CsCrS₂ [R-3m, No. 166], Br_{S} defect, 1/14 substitution / r²SCAN / net spin magnetic moment per cell 22 Bohr magnetons / maximum local spin moment 3.056 Bohr magnetons